## C2H4(ads) → 2 CH2(ads) on Rh(211)
rev-vdW-DF2 results
breaking C–C bond length in the transition state: 1.97 Å
ν‡ (magnitude of the imaginary frequency, fixed slab): 522 cm^-1
Bader charge on the adsorbate in the transition state (net): -0.29 e
ZPE correction to the forward barrier: -0.08 eV

## reaction CHCHC(C(C)(CH))CHCHC* → CHCHCCHCHC* + CHCC* on Ru(10-11)
rev-vdW-DF2 results
breaking C–C bond length in the transition state: 1.98 Å
ν‡ (magnitude of the imaginary frequency, fixed slab): 478 cm^-1
Bader charge on the adsorbate in the transition state (net): -1.97 e
ZPE correction to the forward barrier: -0.10 eV

## elementary step CCO* + * → CO* + C* on Mo(111)
rev-vdW-DF2 results
breaking C–C bond length in the transition state: 2.15 Å
ν‡ (magnitude of the imaginary frequency, fixed slab): 78 cm^-1
Bader charge on the adsorbate in the transition state (net): -1.96 e
ZPE correction to the forward barrier: -0.05 eV

## elementary step CCHCH2CC* + * → CCH2CHC* + C* on Ir(111)
rev-vdW-DF2 results
breaking C–C bond length in the transition state: 1.97 Å
ν‡ (magnitude of the imaginary frequency, fixed slab): 509 cm^-1
Bader charge on the adsorbate in the transition state (net): -0.87 e
ZPE correction to the forward barrier: -0.06 eV